{"compound": "cubic Nb3Mo", "space_group": "Fm-3m", "method": "DFT-PBEsol", "DOS near E_F (about ±0.2 eV) [states/eV per atom]": 1.035, "⟨v_F⟩ [10⁵ m/s]": 5.910}